Within rVV10, BCl₅GeH₃NSi in No. 11 (external pressure of 3 GPa) is found to have an electron band mass of 1.83 mₑ.

Cd₃PbS₄ in No. 6 was studied in r²SCAN, where its electron band mass equals 0.31 mₑ.

Within revTPSS, AuCs₅O₂Te in No. 123 (remark: doubtful) is found to have an electron band mass of 0.59 mₑ.

Br₂C₄F₆Te in No. 15 (using the C₄Cl₂F₆Te cell parameters) was studied in SG4, where its electron band mass equals 3.69 mₑ.

Within r²SCAN, Al₅As₄In₂P₃ in No. 160 (external pressure of 2 GPa) is found to have an electron band mass of 0.35 mₑ.

Within PBEsol+D3, BrI₃Mg₄S₂ in No. 8 (using the Mg₄Se₂I₃Br cell parameters) (remark: doubtful) is found to have an electron band mass of 0.42 mₑ.

Cs₂Ge₂Se₅ in No. 14 was studied in r2SCAN+rVV10, where its electron band mass equals 0.49 mₑ.

Ga₇InSSe₇ in No. 156 (external pressure of 3 GPa) was studied in PBEsol+D3 (remark: doubtful), where its electron band mass equals 0.34 mₑ.

BiBrCa₄Te₂ in No. 66 was studied in r²SCAN, where its electron band mass equals 0.35 mₑ.

Within r2SCAN+D3(BJ), CHI3 in P63 (at 8 GPa) is found to have an electron band mass of 0.41 mₑ.

ScOF (scandium oxide fluoride) in No. 59 was studied in r2SCAN+D3(BJ) (remark: doubtful), where its electron band mass equals 1.90 mₑ.

Within PBEsol, Al₂Ga₅Sb₇ in No. 119 is found to have an electron band mass of 0.02 mₑ.

C₁₁H₁₅CuCl₂N₂O₂ in No. 1 (external pressure of 4 GPa) was studied in mTASK (remark: doubtful), where its electron band mass equals 4.26 mₑ.

Within rev-vdW-DF2, Ga₄In₂S₃Se₂Te in No. 8 ([010]–[001] shear strain: +3%) is found to have an electron band mass of 0.21 mₑ.

Within r²SCAN, Ca₃O₉Sc₄ in No. 146 is found to have an electron band mass of 2.19 mₑ.

polar orthorhombic zirconium oxide was studied in MS1 (remark: doubtful), where its electron band mass equals 2.02 mₑ.